Simulation summary

BiTeOF7 (Cc)
functional: HSE06
theoretical band gap: 5.26 eV

Ra3Mo2O9 (R-3c)
functional: HSE06
magnetic moment: 0.00 μB per atom

(001)-oriented Cu2Au9Be surface (Cmcm)
functional: PET-MAD, on structures that it relaxed and DFT didn't
remark: on the first side of (001), nearest to Au
barrier to splitting gaseous H2O by a learned potential, which relaxed the structures: 0.98 eV
barrier to splitting adsorbed H2O by a learned potential, which relaxed the structures: 1.25 eV
transition-state energy for splitting H2O by a learned potential, which relaxed the structures: 0.98 eV
energy of H2O's fragments side by side by a learned potential, which relaxed the structures: 0.56 eV

LiCa4GaAs2Te3 (P2/m)
functional: r²SCAN+rVV10
formation energy: -1.46 eV per atom

Na4P2Se6 (P21/c)
functional: r²SCAN+rVV10
shear modulus: 8 GPa
Young's modulus: 21 GPa

K2SrBr4 (Pbam)
functional: r²SCAN
magnetic moment: 0.00 μB per atom

Ba4Nb2O9 (P63/m)
functional: a fit to the RPA's screening (on r²SCAN's bands)
inverse range of the screening: 1.33 Å⁻¹

(10-12)-oriented LaY3Se4 surface (P63/mmc)
functional: r²SCAN+rVV10
surface energy: 0.98 J/m²

Rb2UO4 (I4/mmm)
functional: r²SCAN+U
shear modulus: 27 GPa
Young's modulus: 70 GPa

Zr6N (P-31m)
functional: r²SCAN
formation energy: -0.57 eV per atom

(100)-oriented TlBa2NbO6 surface (Fm-3m)
functional: r²SCAN
surface energy: 1.02 J/m²

dysprosium sesquioxide (R-3c)
functional: r²SCAN
formation energy: -3.86 eV per atom
experiment: Dy2O3 (Ia-3): formation enthalpy -1863.1 kJ/mol, or -3.8619 eV/atom (298 K)

Na2MgSnSe4 (P4/nbm)
functional: r²SCAN+rVV10
bulk modulus: 30 GPa

Fe4GaS8 (F-43m)
functional: r²SCAN+rVV10
largest atomic moment: 1.73 μB
magnetisation: 0.38 T
size of the spin polarisation at Fermi level: 100 %
lead of parallel spins over the best other order: 7 meV per magnetic atom

YCd2Sc3Te8 (R-3m)
functional: r²SCAN+rVV10
formation energy: -1.20 eV per atom

Sr5In4 (Pnma)
functional: r²SCAN
remark: the magnetic order is undecided
largest atomic moment: 0.10 μB
magnetisation: 0.01 T
size of the spin polarisation at Fermi level: 22 %